r2SCAN meta-GGA predicts that SrRuGe3 (P63/mmc) has an electrons per atom (filled shells, Ru 4d) of 7.5, a band centre from the Fermi level (filled shells, Ru 4d) of -2.28 eV, an electrons per atom (filled shells, Ge 4s) of 1.5, a band centre from the Fermi level (filled shells, Ge 4s) of -8.53 eV, an electrons per atom (filled shells, Ge 4p) of 2.9 and a band centre from the Fermi level (filled shells, Ge 4p) of -2.84 eV.
r2SCAN meta-GGA gives Zr3Nb (Cmcm) an electrons per atom (filled shells, Zr 4d) of 3.0, a band centre from the Fermi level (filled shells, Zr 4d) of -1.55 eV, an electrons per atom (filled shells, Nb 4d) of 4.4 and a band centre from the Fermi level (filled shells, Nb 4d) of -1.44 eV.
r2SCAN meta-GGA predicts that MnFe2SnN (P4/mmm) has an electrons per atom (filled shells, Sn 5p) of 3.2, a band centre from the Fermi level (filled shells, Sn 5p) of -3.95 eV, an electrons per atom (filled shells, N 2p) of 4.4 and a band centre from the Fermi level (filled shells, N 2p) of -6.30 eV.
r2SCAN meta-GGA predicts that Mg4Rh7P6 (Im-3m) has an electrons per atom (filled shells, Rh 4d) of 8.4, a band centre from the Fermi level (filled shells, Rh 4d) of -3.38 eV, an electrons per atom (filled shells, P 3p) of 3.8 and a band centre from the Fermi level (filled shells, P 3p) of -4.88 eV.
r²SCAN+rVV10 predicts that Rb2PtH2 (I4/mmm) has an electrons per atom (filled shells, Rb 4p) of 6.0, a band centre from the valence band top (filled shells, Rb 4p) of -10.58 eV, an electrons per atom (filled shells, Pt 5d) of 9.5, a band centre from the valence band top (filled shells, Pt 5d) of -0.31 eV, an electrons per atom (filled shells, H 1s) of 1.4 and a band centre from the valence band top (filled shells, H 1s) of -2.51 eV.
r2SCAN meta-GGA predicts that CaMg4Ga2 (Cmmm) has an electrons per atom (filled shells, Ga 4s) of 1.5, a band centre from the Fermi level (filled shells, Ga 4s) of -6.26 eV, an electrons per atom (filled shells, Ga 4p) of 3.4 and a band centre from the Fermi level (filled shells, Ga 4p) of -2.04 eV.
r²SCAN+rVV10 predicts that Li2Pt(OH)6 (P-3) has an electrons per atom (filled shells, Pt 5d) of 7.7, a band centre from the valence band top (filled shells, Pt 5d) of -3.18 eV, an electrons per atom (filled shells, O 2p) of 5.0, a band centre from the valence band top (filled shells, O 2p) of -3.70 eV, an electrons per atom (filled shells, H 1s) of 0.3 and a band centre from the valence band top (filled shells, H 1s) of -6.38 eV.
r²SCAN+rVV10 gives C24H30S2Se4 (P-1) an electrons per atom (filled shells, C 2p) of 3.1, a band centre from the valence band top (filled shells, C 2p) of -6.31 eV, an electrons per atom (filled shells, H 1s) of 0.7, a band centre from the valence band top (filled shells, H 1s) of -6.05 eV, an electrons per atom (filled shells, Se 4p) of 3.9 and a band centre from the valence band top (filled shells, Se 4p) of -4.14 eV.
r²SCAN+rVV10 predicts that KAgSn2Cl6 (P1) has an electrons per atom (filled shells, Sn 5p) of 1.5, an electrons per atom (filled shells, Cl 3p) of 5.5 and a band centre from the valence band top (filled shells, Cl 3p) of -2.67 eV.
r²SCAN+rVV10 gives C8H8OS (P21/c) an electrons per atom (filled shells, C 2p) of 2.8, a band centre from the valence band top (filled shells, C 2p) of -5.21 eV, an electrons per atom (filled shells, H 1s) of 0.7, a band centre from the valence band top (filled shells, H 1s) of -5.56 eV, an electrons per atom (filled shells, O 2p) of 4.6 and a band centre from the valence band top (filled shells, O 2p) of -3.01 eV.
r²SCAN+rVV10 predicts that C13H19NO5 (P21) has an electrons per atom (filled shells, C 2p) of 2.7, a band centre from the valence band top (filled shells, C 2p) of -4.94 eV, an electrons per atom (filled shells, H 1s) of 0.7, a band centre from the valence band top (filled shells, H 1s) of -5.23 eV, an electrons per atom (filled shells, O 2p) of 4.5 and a band centre from the valence band top (filled shells, O 2p) of -3.53 eV.
r2SCAN meta-GGA gives Y2ZrNiCu2Al3 (Amm2) an electrons per atom (filled shells, Y 4d) of 2.2, a band centre from the Fermi level (filled shells, Y 4d) of -2.10 eV, an electrons per atom (filled shells, Zr 4d) of 3.1, a band centre from the Fermi level (filled shells, Zr 4d) of -1.89 eV, an electrons per atom (filled shells, Ni 3d) of 8.9 and a band centre from the Fermi level (filled shells, Ni 3d) of -2.05 eV.
r2SCAN meta-GGA predicts that BiCuS2 (Pm) has an electrons per atom (filled shells, Bi 6s) of 1.9, a band centre from the valence band top (filled shells, Bi 6s) of -11.00 eV, an electrons per atom (filled shells, Bi 6p) of 2.3, an electrons per atom (filled shells, Cu 3d) of 9.7, a band centre from the valence band top (filled shells, Cu 3d) of -1.97 eV and an electrons per atom (filled shells, S 3p) of 4.7.
r2SCAN meta-GGA gives Gd3Ga2 (I4/mcm) an electrons per atom (filled shells, Gd 5d) of 2.0, a band centre from the Fermi level (filled shells, Gd 5d) of -1.51 eV, an electrons per atom (filled shells, Gd 4f) of 7.0, a band centre from the Fermi level (filled shells, Gd 4f) of -5.33 eV, an electrons per atom (filled shells, Ga 4s) of 1.2 and a band centre from the Fermi level (filled shells, Ga 4s) of -5.90 eV.
r2SCAN meta-GGA gives BaCa2La (P4/mmm) an electrons per atom (filled shells, Ba 5p) of 6.0, a band centre from the Fermi level (filled shells, Ba 5p) of -14.44 eV, an electrons per atom (filled shells, La 5d) of 2.8, a band centre from the Fermi level (filled shells, La 5d) of -0.64 eV, an electrons per atom (filled shells, La 4f) of 0.1 and a band centre from the Fermi level (filled shells, La 4f) of -0.42 eV.
r2SCAN meta-GGA predicts that Ru2SiB2 (I4/mmm) has an electrons per atom (filled shells, Ru 4d) of 7.3, a band centre from the Fermi level (filled shells, Ru 4d) of -4.21 eV, an electrons per atom (filled shells, Si 3p) of 2.6, a band centre from the Fermi level (filled shells, Si 3p) of -5.49 eV, an electrons per atom (filled shells, B 2p) of 2.3 and a band centre from the Fermi level (filled shells, B 2p) of -5.66 eV.
r2SCAN meta-GGA gives La2AlSn8 (P4/mmm) an electrons per atom (filled shells, Sn 5s) of 1.5, a band centre from the Fermi level (filled shells, Sn 5s) of -6.90 eV, an electrons per atom (filled shells, Sn 5p) of 2.4 and a band centre from the Fermi level (filled shells, Sn 5p) of -2.81 eV.
r2SCAN meta-GGA gives SrNi2Rh (R-3m) an electrons per atom (filled shells, Ni 3d) of 8.9, a band centre from the Fermi level (filled shells, Ni 3d) of -1.76 eV, an electrons per atom (filled shells, Rh 4d) of 8.6 and a band centre from the Fermi level (filled shells, Rh 4d) of -2.61 eV.
r²SCAN+rVV10 predicts that Rb3Al2Bi3 (Cmcm) has an electrons per atom (filled shells, Rb 4p) of 6.0, a band centre from the valence band top (filled shells, Rb 4p) of -12.28 eV, an electrons per atom (filled shells, Al 3p) of 1.9, an electrons per atom (filled shells, Bi 6s) of 1.7, a band centre from the valence band top (filled shells, Bi 6s) of -10.46 eV and an electrons per atom (filled shells, Bi 6p) of 4.0.
r2SCAN meta-GGA predicts that La2Ir3AgSb4 (P-4m2) has an electrons per atom (filled shells, Ag 4d) of 9.8, a band centre from the Fermi level (filled shells, Ag 4d) of -5.58 eV, an electrons per atom (filled shells, Sb 5s) of 1.5, a band centre from the Fermi level (filled shells, Sb 5s) of -10.32 eV, an electrons per atom (filled shells, Sb 5p) of 3.4 and a band centre from the Fermi level (filled shells, Sb 5p) of -4.04 eV.
r2SCAN meta-GGA gives AgGa8Al5 (I-4) an electrons per atom (filled shells, Al 3p) of 1.9 and a band centre from the Fermi level (filled shells, Al 3p) of -4.55 eV.
r2SCAN meta-GGA gives ScPtIn (P-62m) an electrons per atom (filled shells, In 5p) of 2.4 and a band centre from the Fermi level (filled shells, In 5p) of -2.92 eV.
r2SCAN meta-GGA predicts that V4As2N (Pbam) has an electrons per atom (filled shells, N 2p) of 4.1 and a band centre from the Fermi level (filled shells, N 2p) of -6.17 eV.
r²SCAN+rVV10 predicts that K3Y3ZrS8 (R-3m) has an electrons per atom (filled shells, K 3p) of 6.0, a band centre from the valence band top (filled shells, K 3p) of -12.75 eV, an electrons per atom (filled shells, Y 4d) of 1.7, an electrons per atom (filled shells, Zr 4d) of 2.5, an electrons per atom (filled shells, S 3p) of 4.9 and a band centre from the valence band top (filled shells, S 3p) of -1.60 eV.